Simulation summary

crystal  functional  result
cubic InAs(110)/monoclinic ScNbO4(110) stack  r2SCAN+rVV10 with HSE06 band edges  hole barrier from the film into the substrate 3.45 eV; electron barrier from the substrate into the film -1.40 eV
Zr/Si(110) stack  DFT (r2SCAN)  specific interfacial energy -1.91 J m-2
Fm-3m Rb2S(111) on P63/mmc InSe(0001)  r2SCAN+rVV10 with HSE06 band edges  hole barrier from the film into the substrate 1.10 eV; electron barrier from the substrate into the film 2.93 eV
cubic Mo3Ga(100)/tetragonal Ba2OTe(001) junction, fit 2  r2SCAN+rVV10  shortest interatomic distance across the interface 2.82 Å; interfacial dipole 1.98 eV